Simulation summary

hydroxylated monoclinic HfO2(-111), with 2.3 terminal OH and 2.3 bridging OH per nm², S atom (bonded to 2 H, and to Hf of the surface; donating an H bond to O) of intact adsorbed H2S, coverage 0.76 per nm²; PBEsol ΔSCF on r²SCAN+rVV10 geometries (remark: its lab check passed, but had no case like this); E$_{B}$(S 2p3/2) (adsorbate-free surface E$_{vac}$ = 0, calibrated to one experimental line): 168.34 eV
amorphous SiO2 with 4.1 OH per nm², Mo(CO)6 adsorbed on a full inhibitor layer of (dimethylamino)trimethylsilane (bound by SiMe3(NMe2) + H* → SiC3H9* + C2H7N; 2.8 per nm²), less one molecule per cell,, 1.45 nm² cell; optB88-vdW//r²SCAN+rVV10 (remark: not checked against measurements; one patch of a glass that a learned potential made; the slab has a lower form); adsorption energy of the intact molecule, negative when bound: -0.80 eV